Compound, Space group, System, Method, Density of states within about 0.4 eV of the Fermi level [states/eV per atom]
TaNbNi2Al4, "Cm, No. 8", "Sn-on-Ta substitution (SnTa), 1-in-4 replacement", r2SCAN+SOC, 0.577